Computed values

Calculations on MoO2Cl2 adsorbed on c(2×2)-Cl phase on Cu(100), half a monolayer in the fourfold hollow sites (1.01 nm² cell) with r2SCAN+rVV10 yield a change in the cell's dipole moment on adsorption (positive if its positive end points outward) of -0.11 e Å, a change in work function on adsorption of 0.20 eV, a zero-point correction to the adsorption energy of 0.01 eV and a harmonic entropy of adsorption (250 °C, 1 bar) of -160 J/(mol K). Calculations on the reaction MoO2Cl2 → MoO2Cl* + Cl* at a full inhibitor layer of 3-hexyne (bound by hexyne + H* → C6H11*; 2.5 per nm²), less one molecule per cell, on amorphous HfO₂ film surface with an areal OH density of 6.7/nm² (1.19 nm² cell) with optB88-vdW//r2SCAN+rVV10 (remark: not checked against measurements; in the adsorbed product the ligand only bridges to the surface; one patch of a glass that a learned potential made) yield a reaction energy (from the separated reactants to the adsorbed products) of -1.60 eV.